First-principles data

Crystal & Symmetry & System & Functional & Total spin moment m$_s$ of the cell [μB] & Largest local spin magnetic moment μ$_{spin}$ [μB] \\
\hline
AgCd2GaSe4 & I-42m & Sb substituting for Se, 1 in 16 & DFT (r2SCAN) & 1 & 0.251 \\